Calculated properties

1. CaLaAs2 (space group P6_3/mmc): r²SCAN B0 56 GPa